According to PBEsol on rescaled r²SCAN geometries, O trapped at a vacancy in Nb (Im-3m) (O next to 5 Nb) (remark: not checked against measurements) has a binding energy of interstitial O to the vacancy (positive if they attract, without zero-point energy) of 0.85 eV and a binding energy of interstitial O to the vacancy (positive if they attract, with zero-point energy from r2SCAN) of 0.86 eV.
At the r²SCAN level, O trapped at a vacancy of Rh in RhSi (Pnma) (O next to 3 Si) (remark: not checked against measurements) shows a binding energy of interstitial O to the vacancy (positive if they attract, without zero-point energy) of 2.93 eV and a binding energy of interstitial O to the vacancy (positive if they attract, with zero-point energy) of 2.93 eV.
At the r²SCAN on rescaled RPBE geometries level, O trapped at a vacancy in Co (P63/mmc) (ferromagnetic, O next to 5 Co) (remark: not checked against measurements; this functional tends to overestimate metals' moments) shows a binding energy of interstitial O to the vacancy (positive if they attract, without zero-point energy) of 1.10 eV and a binding energy of interstitial O to the vacancy (positive if they attract, with zero-point energy from RPBE) of 1.11 eV.
According to RPBE on rescaled r²SCAN geometries, oxygen trapped by the hafnium vacancy in HfN (hafnium nitride) (No. 225) (O next to 3 Hf and 4 N) (remark: not checked against measurements; a site further from the vacancy may bind it more) has a binding energy of interstitial O to the vacancy (positive if they attract, without zero-point energy) of 0.11 eV and a binding energy of interstitial O to the vacancy (positive if they attract, with zero-point energy from r2SCAN) of 0.13 eV.
According to PBEsol on rescaled r²SCAN geometries, oxygen trapped by the nitrogen vacancy in Ti2N (dititanium nitride) (No. 136) (O next to 6 Ti) (remark: not checked against measurements) has a binding energy of interstitial O to the vacancy (positive if they attract, without zero-point energy) of 1.86 eV and a binding energy of interstitial O to the vacancy (positive if they attract, with zero-point energy from r2SCAN) of 1.85 eV.
According to RPBE on rescaled r²SCAN geometries, O trapped at a vacancy in Rh (Fm-3m) (O next to 3 Rh) (remark: not checked against measurements) has a binding energy of interstitial O to the vacancy (positive if they attract, without zero-point energy) of 1.51 eV and a binding energy of interstitial O to the vacancy (positive if they attract, with zero-point energy from r2SCAN) of 1.55 eV.
At the r²SCAN+rVV10 on rescaled r²SCAN geometries level, the bound vacancy–oxygen pair in Ta (tantalum) (No. 229) (O next to 5 Ta) (remark: not checked against measurements) shows a binding energy of interstitial O to the vacancy (positive if they attract, without zero-point energy) of 0.89 eV and a binding energy of interstitial O to the vacancy (positive if they attract, with zero-point energy from r2SCAN) of 0.90 eV.
At the RPBE on rescaled r²SCAN geometries level, O trapped at a vacancy of N in TaN (P-62m) (O next to 5 Ta) (remark: not checked against measurements) shows a binding energy of interstitial O to the vacancy (positive if they attract, without zero-point energy) of 1.77 eV and a binding energy of interstitial O to the vacancy (positive if they attract, with zero-point energy from r2SCAN) of 1.80 eV.
According to r²SCAN+rVV10 on rescaled r²SCAN geometries, O trapped at a vacancy in Ti (P63/mmc) (O next to 5 Ti) (remark: not checked against measurements; a site further from the vacancy may bind it more) has a binding energy of interstitial O to the vacancy (positive if they attract, without zero-point energy) of -0.04 eV and a binding energy of interstitial O to the vacancy (positive if they attract, with zero-point energy from r2SCAN) of -0.04 eV.
At the PBEsol on rescaled r²SCAN geometries level, oxygen trapped by the scandium vacancy in ScAl (No. 221) (O next to 2 Al and 3 Sc) (remark: not checked against measurements; a site further from the vacancy may bind it more) shows a binding energy of interstitial O to the vacancy (positive if they attract, without zero-point energy) of -0.08 eV and a binding energy of interstitial O to the vacancy (positive if they attract, with zero-point energy from r2SCAN) of -0.08 eV.
At the PBEsol on rescaled r²SCAN geometries level, the bound vacancy–oxygen pair in W (tungsten) (No. 229) (O next to 5 W) (remark: not checked against measurements) shows a binding energy of interstitial O to the vacancy (positive if they attract, without zero-point energy) of 3.17 eV and a binding energy of interstitial O to the vacancy (positive if they attract, with zero-point energy from r2SCAN) of 3.21 eV.
At the r²SCAN level, oxygen trapped by the silicon vacancy in TiSi (titanium monosilicide) (No. 62) (O next to 5 Ti) (remark: not checked against measurements) shows a binding energy of interstitial O to the vacancy (positive if they attract, without zero-point energy) of 3.22 eV and a binding energy of interstitial O to the vacancy (positive if they attract, with zero-point energy) of 3.24 eV.
At the PBEsol on rescaled r²SCAN geometries level, O trapped at a vacancy of Ru in Ru2Al3 (I4/mmm) (O next to 5 Al) (remark: not checked against measurements) shows a binding energy of interstitial O to the vacancy (positive if they attract, without zero-point energy) of 2.53 eV and a binding energy of interstitial O to the vacancy (positive if they attract, with zero-point energy from r2SCAN) of 2.56 eV.